Computed values

compound, symmetry, method, result
cubic Zr₂TcRu(110) surface, Fm-3m, the study of adsorption in HSE06 (starting from r²SCAN's structures), adsorption energy E_ads of H at the HSE06 level -1.334 eV
monoclinic LaCOB, Cm, r²SCAN, formation energy -3.21 eV atom⁻¹
monoclinic Y₃SnSe₂, C2/m, r²SCAN, formation energy -1.67 eV atom⁻¹
monoclinic AgHgSbSe₂, P2₁/m, r²SCAN+rVV10, volumetric mass density 6.87 g/cm³; energy relative to the most stable decomposition products 128 meV/atom; atomization energy per atom 2.49 eV atom⁻¹